At the GGA-PBEsol level, a (11-20) slab of lonsdaleite Si (11.5 Å slab, dangling bonds saturated with H) shows a distance between the film's outermost nuclei other than H of 9.527 Å and a shortest distance between two atoms other than H of 2.342 Å.
According to GGA-PBEsol, a (0001) slab of ordered Sn0.5Ge0.5 [R-3m] (7.1 Å slab, dangling bonds saturated with H) has a distance between the film's outermost nuclei other than H of 4.124 Å and a shortest distance between two atoms other than H of 2.447 Å.
According to GGA-PBE, a (11-20) slab of hexagonal-diamond Ge (6.1 Å slab, dangling bonds saturated with H) has a distance between the film's outermost nuclei other than H of 3.950 Å and a shortest distance between two atoms other than H of 2.464 Å.
At the GGA-PBEsol level, a (111) slab of cubic diamond (C) (16.4 Å slab, dangling bonds saturated with H) shows a distance between the film's outermost nuclei other than H of 14.85 Å and a shortest distance between two atoms other than H of 1.529 Å.
According to GGA-PBEsol, a (10-10) slab of 2H-Si0.5Ge0.5 (16.9 Å slab, dangling bonds saturated with H) has a distance between the film's outermost nuclei other than H of 14.61 Å and a shortest distance between two atoms other than H of 2.391 Å.